Relaxed structures from a DFT study of Cu on Ga's site at the threading edge (a-type) dislocation in GaN (P63mc)

They can include metastable forms and reference structures, such as a clean host or a free molecule. Learned potentials proposed many of the starting structures, and made any amorphous part.

The defect in the dipole's cell (CuGa339N340, charge -2), relaxed in r2SCAN:
680
Lattice="27.1075 0 -0.0001 1.6682 27.6389 -0.0003 0 0 10.3674" pbc="T T T"
Ga 16.083 0.312 0.004
Ga 26.217 0.363 -0.001
Ga 2.522 0.547 0
Ga 12.686 0.509 0.001
Ga 5.923 0.698 0.001
Ga 9.291 0.686 0.001
Ga 17.827 2.937 0
Ga 21.139 2.894 -0.001
Ga 24.463 2.955 -0.001
Ga 0.729 3.101 -0.001
Ga 14.476 3.083 0.001
Ga 4.149 3.297 0
Ga 11.073 3.289 0
Ga 7.614 3.463 0.002
Ga 19.524 5.635 -0.001
Ga 18.033 8.433 0.001
Ga 21.159 8.382 0
Ga 24.293 8.418 0
Ga 27.4 8.54 0
Ga 14.945 8.566 0.001
Ga 3.32 8.75 0
Ga 11.933 8.773 0
Ga 19.634 11.184 -0.001
Ga 22.703 11.168 -0.001
Ga 16.596 11.315 -0.001
Ga 25.756 11.271 -0.001
Ga 4.543 17.356 -0.001
Ga 7.629 17.418 0
Ga 10.715 17.378 0
Ga 23.998 19.631 0.001
Ga 12.33 20.109 -0.001
Ga 6.05 20.161 -0.001
Ga 9.198 20.175 0
Ga 24.831 22.5 0.011
Ga 9.263 25.63 -0.001
Ga 21.213 19.47 0.094
Cu 20.451 22.108 0.33
N 21.159 8.384 1.95
N 24.295 8.42 1.949
N 27.406 8.55 1.948
N 14.938 8.58 1.949
N 3.328 8.77 1.94
N 11.922 8.795 1.94
N 6.149 9.174 1.892
N 9.107 9.188 1.891
N 19.636 11.189 1.94
N 22.701 11.171 1.939
N 16.601 11.327 1.942
N 25.752 11.279 1.939
N 1.643 11.5 1.94
N 13.611 11.542 1.941
N 4.576 11.804 1.925
N 10.68 11.825 1.926
N 7.627 11.934 1.921
N 21.174 13.93 1.926
N 24.201 13.996 1.926
N 18.163 14.061 1.931
N 27.179 14.235 1.936
N 15.189 14.298 1.939
N 3.043 14.494 1.934
N 12.214 14.528 1.936
N 6.087 14.644 1.934
N 9.17 14.654 1.935
N 22.68 16.67 1.898
N 19.701 16.751 1.91
N 25.616 16.963 1.927
N 16.759 17.05 1.935
N 1.492 17.211 1.933
N 13.767 17.26 1.938
N 4.539 17.366 1.939
N 7.628 17.425 1.941
N 10.718 17.389 1.941
N 21.237 19.476 1.935
N 23.975 19.691 1.916
N 18.419 19.776 1.921
N 26.95 19.918 1.921
N 15.41 19.982 1.933
N 2.921 20.072 1.939
N 12.326 20.113 1.944
N 6.051 20.16 1.945
N 9.196 20.175 1.946
N 19.462 0.161 1.968
N 22.823 0.189 1.969
N 16.082 0.283 1.971
N 26.224 0.336 1.963
N 2.525 0.516 1.964
N 12.682 0.483 1.967
N 5.923 0.678 1.97
N 9.288 0.668 1.971
N 17.825 2.923 1.965
N 21.139 2.883 1.964
N 24.467 2.937 1.964
N 0.734 3.075 1.964
N 14.474 3.059 1.967
N 4.151 3.266 1.969
N 11.07 3.261 1.971
N 7.613 3.456 1.983
N 19.521 5.629 1.96
N 22.776 5.626 1.959
N 16.258 5.711 1.962
N 26.055 5.703 1.96
N 2.274 5.86 1.964
N 12.95 5.871 1.966
N 5.69 6.132 1.976
N 9.541 6.145 1.977
N 18.03 8.439 1.95
N 24.792 22.482 1.96
N 17.465 22.571 1.957
N 28.164 22.689 1.951
N 4.35 22.832 1.952
N 14.13 22.77 1.954
N 7.612 22.898 1.954
N 10.863 22.878 1.955
N 19.383 25.123 1.976
N 22.838 25.063 1.974
N 26.284 25.236 1.96
N 2.578 25.423 1.957
N 15.954 25.35 1.962
N 12.585 25.535 1.962
N 5.937 25.568 1.96
N 9.261 25.612 1.962
N 21.151 22.291 2.153
Ga 22.656 18.476 2.545
Ga 19.172 21.528 2.525
Ga 19.474 2.003 2.593
Ga 22.808 2.027 2.594
Ga 16.126 2.122 2.595
Ga 26.178 2.166 2.594
Ga 12.737 2.321 2.597
Ga 2.476 2.35 2.596
Ga 5.908 2.533 2.599
Ga 9.315 2.524 2.599
Ga 21.146 4.72 2.593
Ga 17.872 4.761 2.594
Ga 24.429 4.772 2.593
Ga 0.644 4.905 2.594
Ga 14.568 4.894 2.594
Ga 4.037 5.098 2.599
Ga 11.188 5.097 2.599
Ga 7.613 5.317 2.637
Ga 16.436 7.548 2.596
Ga 19.577 7.467 2.595
Ga 22.738 7.464 2.594
Ga 25.893 7.538 2.595
Ga 1.902 7.68 2.596
Ga 13.34 7.694 2.597
Ga 4.923 7.891 2.596
Ga 10.332 7.904 2.596
Ga 21.164 10.219 2.592
Ga 18.08 10.277 2.594
Ga 24.256 10.256 2.593
Ga 15.039 10.422 2.594
Ga 27.317 10.389 2.593
Ga 3.212 10.61 2.591
Ga 12.047 10.636 2.591
Ga 6.13 10.965 2.591
Ga 9.13 10.976 2.59
Ga 19.637 13.018 2.587
Ga 22.703 12.999 2.586
Ga 25.75 13.112 2.587
Ga 16.614 13.167 2.589
Ga 1.632 13.344 2.588
Ga 13.633 13.389 2.589
Ga 4.6 13.617 2.591
Ga 10.663 13.638 2.592
Ga 7.631 13.734 2.592
Ga 21.172 15.746 2.576
Ga 24.215 15.817 2.576
Ga 18.159 15.893 2.579
Ga 15.205 16.149 2.586
Ga 27.175 16.082 2.583
Ga 3.052 16.325 2.588
Ga 12.212 16.358 2.591
Ga 6.095 16.465 2.592
Ga 9.166 16.475 2.592
Ga 19.758 18.575 2.556
Ga 25.525 18.816 2.571
Ga 16.861 18.906 2.582
Ga 1.415 19.052 2.582
Ga 13.839 19.1 2.586
Ga 4.503 19.198 2.588
Ga 10.749 19.221 2.59
Ga 7.627 19.255 2.59
Ga 23.068 21.415 2.577
Ga 26.533 21.721 2.565
Ga 15.748 21.8 2.568
Ga 2.736 21.897 2.579
Ga 12.472 21.943 2.583
Ga 5.995 21.992 2.586
Ga 9.233 22.007 2.587
Ga 21.113 24.155 2.574
Ga 24.593 24.299 2.578
Ga 17.627 24.396 2.578
Ga 28.021 24.51 2.581
Ga 14.236 24.602 2.584
Ga 4.284 24.663 2.586
Ga 7.607 24.734 2.588
Ga 10.909 24.715 2.588
Ga 22.81 26.907 2.592
Ga 19.423 26.971 2.585
Ga 26.216 27.064 2.59
Ga 16.017 27.184 2.591
Ga 2.521 27.251 2.59
Ga 5.918 27.408 2.591
Ga 12.624 27.377 2.591
Ga 9.272 27.457 2.592
Ga 7.632 8.45 2.72
N 16.444 7.545 4.541
N 19.58 7.469 4.542
N 22.737 7.466 4.542
N 25.887 7.537 4.54
N 1.885 7.672 4.535
N 13.359 7.683 4.536
N 4.891 7.867 4.525
N 10.368 7.878 4.525
N 7.634 8.159 4.513
N 21.163 10.208 4.535
N 24.261 10.243 4.534
N 18.075 10.263 4.536
N 15.032 10.403 4.535
N 27.327 10.369 4.533
N 3.225 10.588 4.53
N 12.038 10.615 4.531
N 6.147 10.921 4.508
N 9.117 10.934 4.508
N 19.628 12.997 4.526
N 22.708 12.978 4.524
N 16.598 13.143 4.529
N 25.769 13.086 4.526
N 1.655 13.315 4.529
N 13.616 13.363 4.532
N 4.62 13.59 4.524
N 10.647 13.612 4.525
N 7.633 13.711 4.521
N 21.168 15.716 4.509
N 24.237 15.781 4.508
N 18.142 15.866 4.516
N 27.203 16.043 4.522
N 15.189 16.12 4.529
N 3.072 16.3 4.528
N 12.198 16.335 4.531
N 6.104 16.447 4.53
N 9.162 16.457 4.531
N 22.689 18.415 4.461
N 19.728 18.542 4.482
N 25.569 18.753 4.502
N 16.851 18.876 4.523
N 1.437 19.026 4.527
N 13.829 19.079 4.533
N 4.513 19.186 4.534
N 7.629 19.246 4.537
N 10.744 19.209 4.537
N 23.33 21.367 4.518
N 19.003 21.57 4.512
N 26.593 21.724 4.531
N 15.706 21.802 4.535
N 2.754 21.903 4.54
N 12.46 21.946 4.544
N 6 21.998 4.544
N 9.231 22.012 4.545
N 17.592 24.451 4.55
N 28.031 24.546 4.547
N 14.219 24.629 4.55
N 4.29 24.688 4.549
N 19.474 2.041 4.559
N 22.811 2.057 4.558
N 16.118 2.167 4.557
N 26.182 2.202 4.555
N 2.479 2.387 4.559
N 12.73 2.359 4.561
N 5.91 2.559 4.569
N 9.309 2.55 4.57
N 21.148 4.741 4.552
N 17.873 4.783 4.553
N 24.429 4.792 4.552
N 0.641 4.929 4.553
N 14.571 4.919 4.554
N 4.034 5.126 4.562
N 11.19 5.125 4.563
N 7.612 5.33 4.596
N 21.036 24.27 4.567
N 24.603 24.343 4.553
N 10.903 24.733 4.551
N 7.607 24.753 4.551
N 22.805 26.941 4.568
N 19.403 27.05 4.555
N 26.223 27.105 4.556
N 16.002 27.231 4.557
N 2.528 27.291 4.554
N 5.923 27.439 4.557
N 12.614 27.408 4.558
N 9.27 27.481 4.558
Ga 23.977 19.664 5.111
Ga 24.789 22.475 5.117
Ga 19.459 0.18 5.189
Ga 22.81 0.198 5.186
Ga 16.079 0.32 5.187
Ga 26.215 0.361 5.183
Ga 2.521 0.546 5.184
Ga 12.685 0.511 5.185
Ga 5.923 0.697 5.184
Ga 9.291 0.686 5.184
Ga 17.827 2.94 5.185
Ga 21.139 2.896 5.184
Ga 24.462 2.952 5.184
Ga 0.728 3.1 5.183
Ga 14.476 3.084 5.184
Ga 4.149 3.296 5.183
Ga 11.073 3.29 5.184
Ga 7.614 3.463 5.185
Ga 19.524 5.635 5.183
Ga 22.774 5.633 5.183
Ga 16.265 5.717 5.181
Ga 26.047 5.712 5.181
Ga 2.264 5.87 5.176
Ga 12.959 5.88 5.176
Ga 5.692 6.155 5.173
Ga 9.542 6.17 5.173
Ga 18.033 8.433 5.185
Ga 21.159 8.381 5.184
Ga 24.293 8.416 5.184
Ga 27.4 8.538 5.184
Ga 14.945 8.566 5.185
Ga 3.32 8.75 5.183
Ga 11.933 8.773 5.184
Ga 6.181 9.118 5.163
Ga 9.079 9.132 5.162
Ga 19.633 11.181 5.184
Ga 22.703 11.164 5.183
Ga 16.595 11.314 5.184
Ga 25.759 11.266 5.183
Ga 1.653 11.48 5.181
Ga 13.605 11.522 5.182
Ga 4.596 11.777 5.178
Ga 10.663 11.799 5.178
Ga 7.629 11.911 5.177
Ga 21.172 13.923 5.179
Ga 24.211 13.984 5.18
Ga 18.155 14.052 5.181
Ga 27.194 14.215 5.176
Ga 15.179 14.281 5.179
Ga 3.059 14.474 5.18
Ga 12.202 14.508 5.182
Ga 6.095 14.631 5.181
Ga 9.165 14.641 5.182
Ga 19.696 16.745 5.18
Ga 22.69 16.658 5.178
Ga 25.628 16.942 5.164
Ga 16.759 17.04 5.175
Ga 1.498 17.194 5.176
Ga 13.764 17.244 5.182
Ga 4.543 17.356 5.182
Ga 7.63 17.418 5.183
Ga 10.717 17.379 5.184
Ga 18.449 19.776 5.174
Ga 26.935 19.906 5.169
Ga 15.428 19.973 5.18
Ga 2.914 20.069 5.177
Ga 12.335 20.109 5.182
Ga 6.05 20.161 5.182
Ga 9.2 20.174 5.183
Ga 17.415 22.606 5.172
Ga 28.16 22.705 5.161
Ga 4.347 22.847 5.177
Ga 14.13 22.785 5.176
Ga 7.612 22.91 5.18
Ga 10.867 22.889 5.18
Ga 22.804 25.053 5.205
Ga 19.347 25.208 5.208
Ga 26.262 25.255 5.181
Ga 2.568 25.45 5.18
Ga 15.954 25.382 5.183
Ga 5.935 25.59 5.181
Ga 9.263 25.629 5.182
Ga 12.589 25.555 5.181
Ga 21.256 19.263 5.281
Ga 20.596 22.51 5.272
N 24.045 19.594 7.044
N 26.224 0.335 7.147
N 2.526 0.518 7.147
N 17.825 2.925 7.15
N 21.139 2.882 7.148
N 24.464 2.933 7.147
N 0.733 3.074 7.148
N 14.468 3.068 7.15
N 19.522 5.63 7.143
N 22.776 5.626 7.143
N 16.258 5.712 7.146
N 26.053 5.702 7.144
N 2.273 5.86 7.148
N 12.948 5.875 7.15
N 18.031 8.441 7.134
N 21.159 8.385 7.133
N 24.295 8.421 7.133
N 27.405 8.549 7.132
N 14.938 8.582 7.133
N 3.329 8.769 7.124
N 11.922 8.796 7.124
N 6.149 9.173 7.076
N 9.107 9.188 7.075
N 19.637 11.193 7.124
N 22.701 11.174 7.123
N 16.602 11.331 7.126
N 25.751 11.279 7.124
N 1.645 11.495 7.122
N 13.611 11.542 7.124
N 4.576 11.802 7.109
N 10.68 11.825 7.11
N 7.627 11.934 7.105
N 21.174 13.94 7.11
N 24.2 13.999 7.112
N 18.165 14.07 7.117
N 27.184 14.224 7.116
N 15.189 14.299 7.122
N 3.045 14.491 7.118
N 12.214 14.527 7.12
N 6.088 14.643 7.118
N 9.17 14.654 7.118
N 22.682 16.693 7.096
N 19.702 16.781 7.102
N 25.634 16.932 7.101
N 16.757 17.052 7.114
N 1.497 17.205 7.118
N 13.765 17.258 7.122
N 4.542 17.365 7.122
N 7.629 17.425 7.125
N 10.718 17.388 7.125
N 21.243 19.519 7.077
N 18.399 19.797 7.094
N 26.973 19.911 7.111
N 15.397 19.985 7.119
N 2.933 20.073 7.121
N 12.32 20.113 7.127
N 6.055 20.161 7.128
N 9.196 20.175 7.129
N 20.592 22.451 7.114
N 24.924 22.499 7.09
N 17.364 22.599 7.122
N 28.208 22.7 7.12
N 4.363 22.836 7.132
N 14.101 22.777 7.132
N 7.613 22.9 7.136
N 10.855 22.881 7.136
N 26.289 25.234 7.145
N 2.583 25.427 7.14
N 15.927 25.369 7.144
N 12.576 25.541 7.144
N 5.939 25.571 7.143
N 9.258 25.614 7.145
N 19.456 0.159 7.156
N 22.815 0.176 7.152
N 16.065 0.308 7.151
N 12.675 0.492 7.15
N 5.923 0.68 7.154
N 9.285 0.671 7.154
N 4.15 3.267 7.153
N 11.067 3.265 7.154
N 7.612 3.458 7.167
N 5.69 6.132 7.16
N 9.54 6.147 7.16
N 22.822 25.014 7.165
N 19.307 25.194 7.158
Ga 19.476 2.003 7.78
Ga 22.804 2.019 7.778
Ga 16.119 2.136 7.781
Ga 26.177 2.166 7.778
Ga 12.733 2.327 7.781
Ga 2.476 2.351 7.78
Ga 5.908 2.534 7.783
Ga 9.313 2.526 7.783
Ga 21.146 4.72 7.778
Ga 17.873 4.763 7.778
Ga 24.428 4.769 7.777
Ga 0.643 4.904 7.778
Ga 14.566 4.899 7.779
Ga 4.037 5.098 7.783
Ga 11.187 5.1 7.783
Ga 7.612 5.318 7.821
Ga 16.437 7.549 7.779
Ga 19.578 7.468 7.779
Ga 22.737 7.464 7.778
Ga 25.892 7.538 7.779
Ga 1.902 7.68 7.78
Ga 13.339 7.696 7.78
Ga 4.923 7.891 7.78
Ga 10.332 7.905 7.78
Ga 21.164 10.221 7.777
Ga 18.081 10.279 7.778
Ga 24.255 10.257 7.777
Ga 15.04 10.425 7.778
Ga 27.317 10.388 7.777
Ga 3.213 10.608 7.774
Ga 12.047 10.637 7.774
Ga 6.131 10.964 7.774
Ga 9.13 10.976 7.774
Ga 19.639 13.024 7.772
Ga 22.701 13.002 7.771
Ga 25.749 13.112 7.772
Ga 16.616 13.171 7.773
Ga 1.635 13.337 7.771
Ga 13.634 13.389 7.773
Ga 4.602 13.616 7.775
Ga 10.663 13.638 7.776
Ga 7.631 13.733 7.776
Ga 21.17 15.759 7.762
Ga 24.214 15.821 7.766
Ga 18.163 15.906 7.767
Ga 15.205 16.148 7.77
Ga 27.189 16.062 7.767
Ga 3.058 16.321 7.773
Ga 12.211 16.357 7.775
Ga 6.098 16.463 7.775
Ga 9.167 16.474 7.776
Ga 22.642 18.51 7.753
Ga 19.762 18.629 7.752
Ga 25.584 18.755 7.759
Ga 16.852 18.906 7.761
Ga 1.44 19.043 7.768
Ga 13.831 19.098 7.771
Ga 4.511 19.196 7.772
Ga 10.747 19.22 7.774
Ga 7.628 19.254 7.774
Ga 23.675 21.265 7.849
Ga 18.994 21.585 7.759
Ga 26.647 21.726 7.76
Ga 15.699 21.808 7.762
Ga 2.763 21.898 7.764
Ga 12.457 21.944 7.768
Ga 6.001 21.992 7.769
Ga 9.23 22.008 7.771
Ga 24.603 24.298 7.774
Ga 17.59 24.417 7.767
Ga 28.032 24.517 7.767
Ga 14.222 24.608 7.769
Ga 4.288 24.666 7.77
Ga 7.606 24.736 7.772
Ga 10.905 24.717 7.772
Ga 22.796 26.88 7.785
Ga 19.398 27.003 7.794
Ga 26.215 27.063 7.774
Ga 16.007 27.197 7.776
Ga 2.523 27.254 7.774
Ga 5.919 27.41 7.775
Ga 12.62 27.381 7.776
Ga 9.271 27.459 7.776
Ga 7.632 8.449 7.903
Ga 20.997 24.147 7.858
N 19.474 2.041 9.744
N 22.815 2.063 9.741
N 16.115 2.168 9.745
N 26.184 2.204 9.739
N 2.48 2.388 9.743
N 12.729 2.359 9.746
N 21.148 4.741 9.736
N 17.873 4.783 9.737
N 24.431 4.795 9.735
N 0.641 4.931 9.736
N 14.57 4.92 9.739
N 4.035 5.127 9.746
N 11.19 5.125 9.747
N 16.444 7.545 9.725
N 19.58 7.47 9.726
N 22.737 7.467 9.726
N 25.887 7.539 9.723
N 1.885 7.673 9.719
N 13.359 7.684 9.72
N 4.89 7.867 9.709
N 10.368 7.878 9.709
N 7.634 8.158 9.696
N 21.164 10.21 9.719
N 24.26 10.245 9.718
N 18.076 10.264 9.719
N 15.032 10.403 9.719
N 27.325 10.372 9.717
N 3.225 10.588 9.714
N 12.037 10.614 9.715
N 6.147 10.921 9.692
N 9.116 10.933 9.692
N 19.63 13.001 9.709
N 22.706 12.983 9.708
N 16.6 13.144 9.713
N 25.763 13.093 9.71
N 1.655 13.313 9.713
N 13.614 13.359 9.716
N 4.62 13.59 9.707
N 10.647 13.611 9.708
N 7.633 13.71 9.704
N 21.166 15.725 9.69
N 24.221 15.803 9.696
N 18.148 15.873 9.701
N 27.204 16.037 9.707
N 15.183 16.111 9.712
N 3.073 16.298 9.712
N 12.196 16.333 9.715
N 6.104 16.446 9.713
N 9.161 16.457 9.714
N 22.638 18.485 9.668
N 19.736 18.568 9.672
N 25.578 18.735 9.691
N 16.82 18.848 9.701
N 1.442 19.023 9.711
N 13.818 19.076 9.717
N 4.515 19.185 9.718
N 7.628 19.246 9.721
N 10.74 19.208 9.721
N 23.511 21.33 9.681
N 18.874 21.509 9.689
N 26.631 21.731 9.722
N 15.682 21.803 9.729
N 2.766 21.904 9.725
N 12.451 21.947 9.729
N 6.003 21.998 9.728
N 9.229 22.012 9.729
N 24.611 24.344 9.737
N 17.591 24.447 9.738
N 28.038 24.548 9.732
N 14.217 24.631 9.736
N 4.293 24.689 9.733
N 10.902 24.734 9.735
N 7.608 24.754 9.735
N 22.822 26.959 9.749
N 26.228 27.11 9.738
N 16 27.231 9.743
N 2.531 27.293 9.737
N 5.924 27.44 9.741
N 12.613 27.409 9.743
N 9.27 27.482 9.742
N 5.91 2.559 9.753
N 9.309 2.551 9.754
N 7.612 5.33 9.78
N 21.052 24.325 9.757
N 19.393 27.05 9.758
Ga 6.181 9.118 10.347
Ga 9.079 9.131 10.346
Ga 22.667 16.706 10.348
Ga 18.404 19.759 10.35
Ga 19.459 0.171 10.363
Ga 22.812 0.203 10.365
Ga 22.774 5.634 10.366
Ga 16.265 5.717 10.365
Ga 26.048 5.714 10.364
Ga 2.264 5.871 10.36
Ga 12.959 5.88 10.361
Ga 5.692 6.156 10.357
Ga 9.542 6.17 10.357
Ga 1.652 11.479 10.365
Ga 13.604 11.52 10.366
Ga 4.596 11.777 10.362
Ga 10.663 11.798 10.362
Ga 7.628 11.911 10.361
Ga 21.172 13.934 10.362
Ga 24.203 13.998 10.361
Ga 18.158 14.058 10.362
Ga 27.194 14.212 10.363
Ga 15.177 14.276 10.364
Ga 3.059 14.473 10.364
Ga 12.202 14.507 10.366
Ga 6.094 14.63 10.365
Ga 9.165 14.64 10.366
Ga 19.706 16.774 10.352
Ga 25.631 16.932 10.36
Ga 16.751 17.028 10.36
Ga 1.498 17.192 10.361
Ga 13.763 17.242 10.364
Ga 26.94 19.905 10.351
Ga 15.418 19.972 10.359
Ga 2.916 20.069 10.364
Ga 17.426 22.597 10.359
Ga 28.178 22.709 10.363
Ga 4.352 22.848 10.364
Ga 14.124 22.786 10.363
Ga 7.613 22.911 10.366
Ga 10.864 22.89 10.365
Ga 22.762 25.044 10.359
Ga 19.408 25.147 10.364
Ga 26.263 25.26 10.362
Ga 15.965 25.377 10.364
Ga 2.571 25.452 10.364
Ga 5.936 25.591 10.365
Ga 12.59 25.555 10.365
